Simulation summary

Crystal; Space group; Case; Method; Remark; Result; experimental value
Hf6CN5; C2/m; -; MACE-MPA-0 (machine-learned potential); without LO-TO splitting; maximum zone-center phonon frequency (no LO-TO splitting) 539 1/cm; -
tetragonal BaAgGa6; P4/mmm; -; r2SCAN; -; "lattice constant a 4.603 Å; unit-cell edge length c 7.944 Å"; -
tetragonal YVO4; I41/amd; -; HSE06; -; calculated bandgap energy 4.56 eV; band gap 3.8 eV
tetragonal Ca5Mg4Al; P4/mmm; neutral Al-site vacancy (VAl), 40-atom cell, from the pure elements; LDA; doubtful: it includes the strain energy of another functional's geometry; formation enthalpy 0.80 eV; -
Cs3RbGe2Cl6Br2; Amm2; -; GAM; -; volume 36.8 A^3/atom; -
monoclinic Ba2LuScAu2Te6; C2/m; -; PBEsol; -; "average distance from Sc to its 6 nearest neighbors 2.965 Å; average distance from Lu to its 6 nearest neighbors 3.051 Å"; -
SrMo15; R-3m; far pair; PBEsol; doubtful; energy of the pair relative to the two isolated defects 0.206 eV; -
monoclinic TiAl5; C2/m; (010) facet, 17.1 Å film; HSE06; doubtful: it includes the strain energy of another functional's geometry; specific surface energy 0.84 J m-2; -
rhombohedral Cd4Se3Te; R3m; Se-site P (PSe) (site 3 of 3), 1 in 12; HSE06; -; "calculated largest energy gap near the Fermi level 1.168 eV; calculated ε(lowest unoccupied) − ε(highest occupied) 0.000 eV"; -
Ga2AsSb; P1; Sn substituting for Ga (site 4 of 4), 1 in 16; SOGGA; doubtful: it includes the strain energy of another functional's geometry; substitutional energy 0.90 eV; -
Fe2IrRh6; C2/m; -; PBEsol; -; calculated bandgap energy 0.00 eV; -
monoclinic Zr4Se2TeS5; Cm; -; vdW-DF-cx; -; harmonic mean of the directional hole effective masses 0.353 mₑ; -
orthorhombic Sc5Ni2Sn; Fmmm; Ni-site Co (CoNi), 1 in 8; MACE-MPA-0 (machine-learned potential); -; substitutional energy 0.25 eV; -
trigonal RbPtO6I; P312; (11-20) facet, 5.2 Å film; TM; -; EA 4.48 eV; -
CuNbO3; P-1; (010) surface, 18.0 Å film; HSE06; doubtful: it includes the strain energy of another functional's geometry; specific surface energy 0.56 J m-2; -
geikielite (MgTiO3); -; Mg-site Ru (RuMg), 1 in 8; HISS; doubtful; calculated largest energy gap near the Fermi level 3.384 eV; undoped MgTiO3 (R-3): band gap 3.7 eV (298 K)